formula, system, theory, volume per cation site (TS) [Å^3], calculated energy band gap (at the transition state) [eV]
Pca2₁ ZrO₂, "(011) film, 0% biaxial strain, homogeneous switching via the tetragonal phase", r2SCAN+rVV10, 34.06, 4.72
Sc-doped polar orthorhombic HfO₂ (Pca2₁) with Sc on 12.5% of cation sites and charge-compensating vacancies on 3.12% of O sites, "(001) film, εxx = εyy = 0%, single SQS cell (Hf₂₈Sc₄O₆₂), lowest unconstrained switching pathway found, 32 f.u. switched", r2SCAN+rVV10, 33.61, 4.10